Mn3Pt in Pm-3m by PBE (remark: not the ground state) → density 12.37 g/cm³, mean distance to the nearest neighbour 2.575 Å, lattice constant a 3.642 Å, mean distance from the Mn site to its 12 nearest neighbours 2.575 Å; vs experiment: a = 3.834 Å (γ', ordered Cu3Au type)
ordered Ga0.75Al0.25 in P4/mmm by PBE → density 5.415 g/cm³, mean distance to the nearest neighbour 2.905 Å, lattice constant a 2.985 Å, lattice constant c 8.126 Å, mean distance from the Ga site to its 12 nearest neighbours 2.959 Å
LaScSi2O7 in C2 by PBE → density 4.068 g/cm³, mean distance to the nearest neighbour 1.748 Å, lattice constant a 6.971 Å, lattice constant b 8.887 Å, lattice constant c 4.718 Å, β of the conventional cell 100.5 °
ordered Cd0.5Zn0.5Te in P3m1 by r2SCAN → density 5.633 g/cm³, mean distance to the nearest neighbour 2.713 Å, lattice constant a 4.470 Å, lattice constant c 29.51 Å, mean distance from the Te site to its 4 nearest neighbours 2.749 Å
Li2O3Ta2Te3 in R3 by PBEsol → density 7.279 g/cm³, mean distance to the nearest neighbour 2.257 Å, lattice constant a 5.983 Å, lattice constant c 17.80 Å, mean distance from the Ta site to its 3 nearest neighbours 1.990 Å
ordered CsCl0.6Br0.4 in Immm by PBEsol → density 3.570 g/cm³, mean distance to the nearest neighbour 3.467 Å, lattice constant a 4.952 Å, lattice constant b 7.036 Å, lattice constant c 24.85 Å, mean distance from the Cs site to its 6 nearest neighbours 3.512 Å
pyrite-type PtSb2 in Pa-3 by PBEsol → density 10.80 g/cm³, mean distance to the nearest neighbour 2.678 Å, lattice constant a 6.462 Å, mean distance from the Sb site to its 4 nearest neighbours 2.711 Å; vs experiment: density 10.97 g/cm³ (geversite, X-ray density), a = 6.43 Å (300 K)
ordered Sn0.75Ge0.25Se2 in P2/m by PBE+D3(BJ) → density 5.949 g/cm³, mean distance to the nearest neighbour 2.668 Å